Simulation summary

AgCuIn₄ (I422), neutral indium on the copper site, 24-atom supercell | r2SCAN+D3(BJ) (remark: doubtful) | density of states within about 0.4 eV of the Fermi level: 0.349 states/eV per atom
HfZrTiN₃ (P3m1), lead replacing hafnium, 1 of 4 replaced | LDA | density of states within about 0.4 eV of the Fermi level: 0.311 states/eV per atom
Mn3Fe2RuAs3 (Amm2) | r2SCAN | density of states within about 0.4 eV of the Fermi level: 0.432 states/eV per atom | spin polarisation near the Fermi level: 2.13 % | largest spin moment on one atom: 3.627 μB
LiRh₂Si₂ (P4/mbm), neutral lithium on the silicon site, 30-atom supercell | LDA | density of states within about 0.4 eV of the Fermi level: 0.246 states/eV per atom
Fe₇Mo₆ (R3̄m), vanadium replacing molybdenum (15-fold site), 16.7% V substitution | r2SCAN (remark: doubtful) | density of states within about 0.4 eV of the Fermi level: 0.933 states/eV per atom | spin polarisation near the Fermi level: -4.01 % | net spin moment of the cell: 14.37 μB | largest spin moment on one atom: 2.745 μB
NiCdSb₄ (P2₁/c) | WC | density of states within about 0.4 eV of the Fermi level: 0.522 states/eV per atom
Li₂Mg₃As₂S (P4/mmm) | AM05 | density of states within about 0.4 eV of the Fermi level: 0.184 states/eV per atom
RuCuAl₄ (R3̄m), neutral copper on the ruthenium site, 24-atom supercell | BLYP | density of states within about 0.4 eV of the Fermi level: 0.383 states/eV per atom
W3MoSi8 (Pmmm) | PBE | density of states within about 0.4 eV of the Fermi level: 0.136 states/eV per atom
Ta₂NbWAl₁₂ (Pmmm) | PBE | density of states within about 0.4 eV of the Fermi level: 0.239 states/eV per atom
rutile VO₂ (P4₂/mnm), neutral vacancy on the oxygen sublattice, 24-atom supercell | PBEsol | density of states within about 0.4 eV of the Fermi level: 0.567 states/eV per atom | spin polarisation near the Fermi level: 48.15 % | net spin moment of the cell: 7.953 μB | largest spin moment on one atom: 1.008 μB
Mg (Fm3̄m) | PBE | density of states within about 0.4 eV of the Fermi level: 0.458 states/eV per atom
AuGaAl (I4̄m2), ε_biaxial = +4.5%, strain plane (001) | PBEsol | density of states within about 0.4 eV of the Fermi level: 0.299 states/eV per atom
C15 YAl₂, silicon replacing aluminum, 1 of 16 replaced | revTPSS | density of states within about 0.4 eV of the Fermi level: 0.471 states/eV per atom
L10 PdPt | PBE (remark: doubtful) | density of states within about 0.4 eV of the Fermi level: 1.563 states/eV per atom
ordered Hf₀.₅Ti₀.₅Ge (Pmma), zirconium replacing hafnium, 25% Zr substitution | rev-vdW-DF2 | density of states within about 0.4 eV of the Fermi level: 0.520 states/eV per atom